Simulation summary

Calculations on CH3C(C)C(C)CH3 adsorbed on the Ru (10-11) facet with rev-vdW-DF2 yield a net QTAIM charge on the adsorbate of -1.04 e, a Δφ on adsorption at 0.93 nm² per adsorbate of -0.89 eV and a highest harmonic vibrational frequency of the adsorbate of 3029 cm-1.